First-principles data

[r²SCAN] CaTh₃N₄(310) slab [Pm3̄m, cubic]: specific surface energy = 1.37 J m⁻²
[r²SCAN] Ge5Si11 [P1], (101) surface (remark: may be polar): specific surface energy = 1.49 J m⁻²
[r²SCAN] CdGaSbS(011̄5) slab [R3m, rhombohedral] (remark: may be polar): specific surface energy = 0.65 J m⁻²
[r²SCAN] B20 RuGe [P213], (111) surface (remark: may be polar): specific surface energy = 1.95 J m⁻²